| Formula | Case | Functional | Remark | Result |
|---|---|---|---|---|
| clean tungsten (110) surface | reaction Mo(NMe2)4 → C8H23MoN4* + H* (by C-H scission; Mo(NMe2)4 = tetrakis(dimethylamido)molybdenum) at a full inhibitor layer of acetylacetone (enol) (bound by Hacac → C5H7O2* + ½ H2; 2.7 per nm²), less one molecule per cell,, 1.48 nm² periodic slab model | r2SCAN+rVV10 | not checked against measurements | reaction energy before product desorption, relative to the separated reactants -1.85 eV |
| surface reaction Ir(CH2CHCH2)(ads) + H(ads) → Ir(ads) + CH3CHCH2(ads) on Si-terminated IrSi(011) (b < a < c setting) | - | rev-vdW-DF2 | this method puts whole depositions too far uphill | reaction energy with each species adsorbed separately 0.88 eV |
| amorphous SiOCN with 11 at.% H (Si40O40N18C10H14 model) | reaction Si-C + HF → Si-F + H-C of one molecule with one Si-C bond, one site picked for a low-lying product, d(Si–C) = 1.98 Å, attacked Si bound to 3 O + 1 C, leaving C to 2 H + 2 Si, ∠Si–C–X = 101°, 102°, 140° | rev-vdW-DF2 on r2SCAN+rVV10 geometries | the same calculation in r2SCAN+rVV10 missed its lab check on reaction energies; the glass is a bond-switching model | energy of reaction from the separated gas molecule and glass, negative when energetically favored -2.94 eV |
| Cu2O(100) model of the Cu native oxide, with 5.6 bridging OH sites per nm² | reaction O-H* + HfI4 → O-HfI3* + HI, 1.43 nm² periodic slab model | r2SCAN+rVV10 | not checked against measurements | reaction energy before product desorption, relative to the separated reactants -1.19 eV; reaction energy from the separated reactants to the separated products -0.94 eV; net reaction energy with reactants and products at infinite separation and the surface annealed -1.15 eV; E_des of the gaseous product 0.25 eV |
| reaction MoO2(acac)2* → MoO(acac)2* + O* on Mo(321) | acac: acetylacetonate | optB88-vdW//rev-vdW-DF2 | this method puts whole depositions too far uphill | reaction energy with each species adsorbed separately -1.69 eV |
| Y2Si2O7 (amorphous) | reaction Si-O + H2O → Si-OH + H-O of one molecule with one Si-O bond, mean value for 3 representative bonds | r2SCAN on r2SCAN+rVV10 geometries | the same calculation in r2SCAN+rVV10 missed its lab check on reaction energies; a learned potential made the glass; the search is unsure in glasses with a metal; many such bonds gave no path; at some sites the attacked bond doesn't fully break | energy of reaction from the separated gas molecule and glass, negative when energetically favored 0.92 eV |
| dissociation of adsorbed SiCl3N(CH3)2 into adsorbed SiCl2N(CH3)2 and Cl on the Co/Si-terminated CoSi2(110) surface | - | rev-vdW-DF2 | not checked against measurements | reaction energy with each species adsorbed separately -1.01 eV |
| the reaction TaCl5* + AlI2* → TaCl4* + AlClI2* on Al-terminated Al3Ta(110) | - | RPBE//rev-vdW-DF2 | this method puts whole depositions too far uphill; the program warned about an electronic state | reaction energy with each species adsorbed separately -1.24 eV |
| elementary step hfac* → CF2C(O)CHC(CF3)O* + F* over Ru(0001) | hfac: hexafluoroacetylacetonate | r2SCAN+rVV10//rev-vdW-DF2 | not checked against measurements | reaction energy with each species adsorbed separately -0.53 eV |
| dissociation of adsorbed Si2H6 into adsorbed SiH3SiH2 and H on the Ni/Si-terminated NiSi(111) surface | - | optB88-vdW//rev-vdW-DF2 | not checked against measurements | reaction energy with each species adsorbed separately -1.45 eV |
| splitting of surface-bound SiN into adsorbed nitrogen and silicon atoms on Al-terminated Al3Ti(110) | - | rev-vdW-DF2 | not checked against measurements | reaction energy with each species adsorbed separately 0.03 eV |
| clean copper (111) surface | reaction HfCp(NMe2)3 → C11H22HfN3* + H* (by C-H scission; HfCp(NMe2)3 = (cyclopentadienyl)tris(dimethylamido)hafnium) at a full inhibitor layer of pyridine (bound by pyridine → C5H4N* + ½ H2; 4.7 per nm²), less one molecule per cell,, 1.48 nm² periodic slab model | optB88-vdW//r2SCAN+rVV10 | not checked against measurements; a product has no bond to the surface, and might desorb | reaction energy before product desorption, relative to the separated reactants 0.21 eV |
| H-terminated Ge(001)-(2×1) | reaction SiH2(g) + H* → SiH3* (insertion in a surface bond) at a surface Sn atom next to Ge, 2.56 nm² simulation cell | HSE06-D3(BJ)//r2SCAN+rVV10 | not checked against measurements; a structure isn't fully relaxed | overall reaction energy, from the separated reactants to the product -3.19 eV |
| loss of one H from AlH3(N(CH3)3)* to form AlH2(N(CH3)3)* and H* on mixed Al/Ir-terminated IrAl(110) | - | RPBE//rev-vdW-DF2 | this method puts whole depositions too far uphill; a bond is so stretched that an adsorbate may be little more than its pieces | reaction energy with each species adsorbed separately -0.15 eV |
| surface reaction CH2C(CH)NC(CH3)NC(CH2)CH2(a) → CH2C(CH2)NC(CH3)NCCH2(a) + CH(a) over Ni-terminated Ni2Si(100) (δ phase, axes b < a < c) | - | rev-vdW-DF2 | not checked against measurements | reaction energy with each species adsorbed separately 0.76 eV |
| amorphous SiO2 dried to 1.4 free OH per nm², with strained Si atoms exposed | reaction O-H* + Ru(tmm)(CO)3 → O-Ru(CO)3(tmm·H)* (Ru(tmm)(CO)3 = tricarbonyl(trimethylenemethane)ruthenium), 1.45 nm² periodic slab model | r2SCAN+rVV10 | not checked against measurements; one patch of a glass that a learned potential made; the slab has a lower form | reaction energy before product desorption, relative to the separated reactants -0.85 eV |
| H-terminated Si(100)-(2×1) (one H per dimer atom) | etch step (*Si)2(*SiH)SiH + H(g) → (*Si)(*SiH)SiH2 + *Si (H• breaking the Si-Si back bond; doped with As; As in place of a subsurface Si, two bonds from the site), lateral cell size: 1.18 nm² | rev-vdW-DF2//r2SCAN+rVV10 | not checked against measurements; a state is metallic, and so sensitive to the k-mesh; for very heavy doping, and the dopant's effect is uncertain by about 0.1 eV | energy of the product state with respect to the non-interacting reactants -1.93 eV |
| Si3N4 (amorphous, surface NH2: 4.3 nm⁻², surface NH: 4.3 nm⁻²) | etch step (*N)3Si(NH2) + HF(g) + H2O(g) → (*N)2SiF(NH2) + *NH + H2O(g) (HF breaking the Si-N back bond, with H2O as the proton's relay), at the Si atom initially coordinated to four N atoms at 1.73, 1.73, 1.79 and 1.79 Å, breaking the 1.79 Å bond, 1.16 nm² supercell | rev-vdW-DF2//r2SCAN+rVV10 | not checked against measurements; its edge-sharing tetrahedra may be unusually reactive; one patch of a glass that a learned potential made; one site of one small amorphous model; the surface is metastable, as it has a lower form | reaction energy from separated reactants to separated products -0.44 eV; energy change on forming the adsorbed products from the separated reactants -0.94 eV |
| *CHCHCHC decomposition to *CHCHC + *CH over the Si-terminated (021) facet of ZrSi2 (lattice constants c < a < b) | - | rev-vdW-DF2 | not checked against measurements | reaction energy with each species adsorbed separately -0.64 eV |
| loss of one H atom from adsorbed CH3OH to the Ir(211) surface, leaving CH3O* and H* | - | rev-vdW-DF2 | not checked against measurements | reaction energy with each species adsorbed separately -0.77 eV |
| the reaction MoO(HCl)NCl3* → MoONCl3* + HCl* on Mo/N-terminated β-Mo2N(001) | - | rev-vdW-DF2 | this method puts whole depositions too far uphill | reaction energy with each species adsorbed separately -0.14 eV |
| clean GaN(10-10) surface | reaction Zn(C2H5)2(g) → ZnC2H5* + C2H5* (dissociative adsorption; ZnC2H5 goes to the N atom and C2H5 to the Ga atom) at two bonded surface atoms (bare Ga and bare N), 1.32 nm² simulation cell | r2SCAN+rVV10 | not checked against measurements | overall reaction energy, from the separated reactants to the product -2.77 eV |
| amorphous Ta2O5 surface bearing 4.7 OH groups per nm² | reaction OH* + EtOH → OEt* + H2O (EtOH = ethanol), 1.27 nm² periodic slab model | HSE06-D3(BJ)//r2SCAN+rVV10 | not checked against measurements; one patch of a glass that a learned potential made; the slab has a lower form | reaction energy before product desorption, relative to the separated reactants -0.90 eV; reaction energy from the separated reactants to the separated products -0.34 eV; E_des of the gaseous product 0.56 eV |
| the reaction Ta((CH3)3CN)(N(CH3)2)3(NH)* + H* → Ta((CH3)3CN)(N(CH3)2)2(NH)* + HN(CH3)2* on N-terminated ε-TaN(10-11) | - | optB88-vdW//rev-vdW-DF2 | this method puts whole depositions too far uphill | reaction energy with each species adsorbed separately -0.54 eV |
| clean Al0.5Ga0.5As(110) surface | reaction Ga(CH3)3(g) → Ga(CH3)2* + CH3* (dissociative adsorption; Ga(CH3)2 goes to the As atom and CH3 to the Ga atom) at two bonded surface atoms (bare Ga and bare As), 1.36 nm² simulation cell | rev-vdW-DF2//r2SCAN+rVV10 | not checked against measurements; one random arrangement of the alloy | overall reaction energy, from the separated reactants to the product -1.15 eV |
| SiClI* → SiI* + Cl* on C49 TiSi2(021) (Si-terminated, a < c < b setting) | - | RPBE//rev-vdW-DF2 | not checked against measurements | reaction energy with each species adsorbed separately -0.61 eV |
| (001) facet of SnF4 | ligand transfer F* + Al(CH3)3 → CH3* + AlF(CH3)2, which hands CH3 to a top Sn atom (originally bonded to 6 F), in-plane supercell area: 1.65 nm2 | HSE06-D3(BJ)//r2SCAN+rVV10 | not checked against measurements | reaction energy from the separated reactants to the separated products -2.07 eV; energy of the adsorbed product state with respect to the separated reactants -2.98 eV; desorption energy of the volatile product 0.91 eV |
| dissociation of adsorbed SiCl3CH2CHCH2 into adsorbed SiCl2CH2CHCH2 and Cl on the Co/Si-terminated CoSi(100) surface | - | r2SCAN+rVV10//rev-vdW-DF2 | not checked against measurements; an adsorbed state has a lower form, perhaps behind a barrier; the slab's lower magnetic state isn't used | reaction energy with each species adsorbed separately -1.12 eV |
| non-crystalline RuO2 skin on Ru(0001) carrying 3.8 OH groups per nm² (native oxide of ruthenium, modelled) | reaction O-H* + Ru(tmm)(CO)3 → O-Ru(CO)3(tmm·H)* (Ru(tmm)(CO)3 = tricarbonyl(trimethylenemethane)ruthenium), 1.57 nm² periodic slab model | RPBE//r2SCAN+rVV10 | not checked against measurements; its electronic state is in doubt; one patch of a glass that a learned potential made | reaction energy before product desorption, relative to the separated reactants 0.64 eV |
| amorphous HfO2 surface bearing 6.7 OH groups per nm² | reaction O-H* + Hf(NMe2)4 → O-Hf(NMe2)3* + HNMe2 (Hf(NMe2)4 = tetrakis(dimethylamido)hafnium) at a full inhibitor layer of methanesulfonic acid (bound by MeSO3H + OH* → CH3SO3* + H2O; 4.2 per nm²), less one molecule per cell,, 1.19 nm² periodic slab model | optB88-vdW//r2SCAN+rVV10 | not checked against measurements; one patch of a glass that a learned potential made; the reference layer relaxed to a lower form; the separated products may be too high | reaction energy from the separated reactants to the separated products -1.01 eV |
| amorphous Si2N2O (1.7 NH2/nm², 3.4 OH/nm², 3.4 NH/nm²) | reaction Ru(tmm)(CO)3 → Ru(tmm)(CO)2* + CO (Ru(tmm)(CO)3 = tricarbonyl(trimethylenemethane)ruthenium), 1.18 nm² periodic slab model | optB88-vdW//r2SCAN+rVV10 | not checked against measurements; its edge-sharing tetrahedra may be unusually reactive; one patch of a glass that a learned potential made; the slab has a lower form | reaction energy before product desorption, relative to the separated reactants 0.38 eV; reaction energy from the separated reactants to the separated products 0.65 eV; E_des of the gaseous product 0.27 eV |
| CNH2(a) → NH2(a) + C(a), NiSi2(111), Si termination | - | r2SCAN+rVV10//rev-vdW-DF2 | not checked against measurements | reaction energy with each species adsorbed separately -0.05 eV |